DFT results

crystal; symmetry; case; functional; remark; result
TaVGe; Pnma; substitutional Zr impurity at the vanadium site, dopant: Zr, 25%; r2SCAN+SOC; -; density of states N(E) averaged over approximately EF ± 0.4 eV 0.372 states/eV per atom
V2CSi; P63/mmc; neutral Si-on-vanadium antisite defect, calculated in a cell of 32 atoms; hybrid DFT (HSE06); -; density of states N(E) averaged over approximately EF ± 0.4 eV 0.362 states/eV per atom
Ni2Pd4Ge3; Amm2; -; DFT (r2SCAN); -; "density of states N(E) averaged over approximately EF ± 0.4 eV 0.334 states/eV per atom; ΔE_mix vs. P-62m Pd2Ge and P-62m Ni2Ge 86.34 meV per atom"
Ru; -; substitutional Zn, site fraction 1/36; optPBE-vdW; -; density of states N(E) averaged over approximately EF ± 0.4 eV 0.848 states/eV per atom
CuCd6InO8; P-42m; neutral Cd vacancy (site 3 of 3), calculated in a cell of 32 atoms; DFT (PBEsol); doubtful: it relaxed to a cell whose proportions differ from the given one's by over 8%; "density of states N(E) averaged over approximately EF ± 0.4 eV 0.262 states/eV per atom; spin polarisation of the electronic states near the Fermi level -45.53 %; net μ_spin per cell 2.186 μ_B; maximum local spin moment 0.562 μ_B"
W2TiMoTe8; Pmm2; neutral Te vacancy (next to 2 Mo and 1 W), calculated in a cell of 24 atoms; HSEsol; -; density of states N(E) averaged over approximately EF ± 0.4 eV 0.301 states/eV per atom
MgNi3; P-4m2; substitutional Pd impurity at the Ni site (12-fold site), dopant: Pd, 5.56%; DFT (r2SCAN); -; density of states N(E) averaged over approximately EF ± 0.4 eV 1.072 states/eV per atom
ordered Si0.5Ge0.5; R3; -; DFT (PBEsol); -; density of states N(E) averaged over approximately EF ± 0.4 eV 0.194 states/eV per atom
Y4BiAs2Se; P2/m; -; N12; -; density of states N(E) averaged over approximately EF ± 0.4 eV 0.285 states/eV per atom
L12 PtCu3; -; -; r2SCAN+rVV10; -; density of states N(E) averaged over approximately EF ± 0.4 eV 0.468 states/eV per atom
CsNpCuS3; Cmcm; -; DFT (PBEsol); -; "density of states N(E) averaged over approximately EF ± 0.4 eV 0.991 states/eV per atom; spin polarisation of the electronic states near the Fermi level 99.99 %; maximum local spin moment 2.917 μ_B"
Zr2TiMo3N6; P312; substitutional C impurity at the N site, site fraction 1/18; DFT (PBEsol); -; density of states N(E) averaged over approximately EF ± 0.4 eV 0.333 states/eV per atom
WPd2; I4/mmm; neutral Pd-on-W antisite, 27-atom cell; r2SCAN-L; -; density of states N(E) averaged over approximately EF ± 0.4 eV 0.741 states/eV per atom
TaWSi4; C2/m; substitutional Sb impurity at the Si site (next to 5 Si, 4 Ta and 1 W), site fraction 1/24; r2SCAN+SOC; -; density of states N(E) averaged over approximately EF ± 0.4 eV 0.227 states/eV per atom
MoPt2-type WPt2; -; substitutional Pb impurity at the W site, site fraction 1/9; DFT (PBEsol); -; density of states N(E) averaged over approximately EF ± 0.4 eV 0.517 states/eV per atom
IrRh2NiAl4; R-3m; -; DFT (r2SCAN); -; density of states N(E) averaged over approximately EF ± 0.4 eV 0.463 states/eV per atom